| compound | symmetry | case | method | remark | result |
|---|---|---|---|---|---|
| Mn3P | Cmcm | - | r2SCAN | not the ground state | formation enthalpy -0.26 eV/atom |
| LiCd2GaTe4 | I-42m | on the lattice of LiCd2InTe4 | PET-OMAD-S (machine-learned potential) | - | elastic stiffness constant C44 18.47 GPa; isotropic Poisson ratio (VRH) 0.280; polycrystalline longitudinal sound velocity 2.960 km s⁻¹; transverse sound velocity vt of the polycrystalline aggregate 1.637 km s⁻¹; Debye temperature (elastic) 168.8 K |
| Mg₂AgF₅ | Cmcm | - | LDA | doubtful | harmonic mean of the directional hole effective masses 3.838 mₑ |
| L10 MnGa | - | uniaxially strained by +1% along [110] | PBEsol | not the ground state | volume 12.7 Å^3/atom |
| CuAuAl₂S₄ | I4̄ | at p = 2 GPa | evGW0@r2SCAN | - | calculated VBM–CBM gap 2.41 eV |
| In3Ga2N5 | I-4m2 | - | r2SCANh | - | calculated VBM–CBM gap 1.02 eV |
| TaNbNi | P4/nmm | - | PBEsol | - | lowest ω_opt(Γ) (< 0 if imaginary) 73.18 cm-1; power reflection coefficient at 589 nm 62.32 %; real refractive index (589 nm) 3.599; imaginary part of the refractive index at 589 nm 4.130; real refractive index (193 nm) 1.123; imaginary part of the refractive index at 193 nm 2.910 |
| Au₃Cu₂ | P3̄m1 | uniaxially strained by +1.2% along [112̄0] | EAM (force field) | - | volume 16.0 Å^3/atom |